Calculated properties

When Pd substituting for one Ir atom in the outermost plane of stepped Ir(211) is calculated with rev-vdW-DF2 (remark: this method missed its lab check on pure metals), the substitution energy E_sub (Pd on the Ir site, elemental solid reference states) is -0.64 eV and the solute segregation energy (zero at the corresponding site 4.6 Å deep, negative where this site is more stable) is -1.07 eV.

When the reactant complex of the gas-phase oxidative addition Ru(cod)(CO)2 + SiH2Cl2 → RuH(SiHCl2)(cod)(CO)2 (singlet; cod: 1,5-cyclooctadiene) is calculated with ωB97M-V//ωB97X-D3(BJ) (remark: not checked against measurements), the H_rel (298 K, separated reactants as zero) is -38.7 kJ/mol.

We ran binary-encounter-Bethe (BEB) theory on G0W0 levels//ωB97X-D3(BJ) on gaseous Ca(allyl)2 (name: bis(allyl)calcium) (remark: not checked against measurements) and found that its total electron-impact ionization cross section at 8 eV is 0.282 Å², its total electron-impact ionization cross section at 10 eV is 1.44 Å², its total electron-impact ionization cross section at 12 eV is 2.62 Å², its total electron-impact ionization cross section at 15 eV is 5.17 Å², its total electron-impact ionization cross section at 20 eV is 9.69 Å² and its total electron-impact ionization cross section at 30 eV is 15.8 Å².

When the reaction WF5* → WF4* + F* (further dissociation; following WF6 → WF5* + F*; the grafted W is bonded to one N of the surface) on bare TiN(100) (1.16 nm² cell) is calculated with transition-state theory on rev-vdW-DF2//r2SCAN+rVV10 (remark: not checked against measurements; its electronic state is in doubt), the log10 of the rate constant in s⁻¹ at 100 °C is -4.4, the log10 of the rate constant in s⁻¹ at 200 °C is -0.7, the log10 of the rate constant in s⁻¹ at 300 °C is 1.6 and the log10 of the rate constant in s⁻¹ at 400 °C is 3.3.

We ran HSE06 on a Lu dopant on a Hf site neighboring Li in an interstitial position in monoclinic HfO2 (charge +1, spin 1/2, about C1 symmetry, nucleus: O with 3 Hf at 2.05 to 2.15 Å, 2.7 Å from the atom with the most spin) and found that its p-projected spin magnetization within the atom's PAW sphere is 0.041 electrons.

We ran optB88-vdW on rev-vdW-DF2 geometries on an ordered monolayer of the amine C10H6F17N (R-NH2 → RNH2*, R = 1H,1H,2H,2H-perfluorodecyl) on clean Co(0001) (2.72 molecules per nm², 1 per cell) (remark: not checked against measurements; noisy by about 0.05 eV) and found that its substrate workfunction (WF) before SAM deposition is 5.23 eV.

We ran r2SCAN+rVV10 on CHF3 on bare hex-La2O3(0001) (coverage 0.83 per nm², intact) and found that its d_min(F_ads-La_surf) is 2.95 Å, its largest C-F bond length change upon adsorption is 0.014 Å and its largest C-H bond length change upon adsorption is -0.004 Å.

When perovskite (SrZrO3)_8 containing 1 substitutional Ce at Zr positions (stress-free, space group P-1, pseudocubic axes a ≤ b ≤ c) is calculated with r2SCAN+rVV10 (remark: this method missed its lab check), the soft phonon frequency for polarization along a is 114 cm^-1, the soft phonon frequency for polarization along b is 152 cm^-1, the soft-mode wavenumber along c is 149 cm^-1, the fractional soft-mode contribution to ε_ion along a is 0.13, the soft-mode fraction of the ionic dielectric constant along b is 0.11 and the Δε_soft/ε_ion along c is 0.15.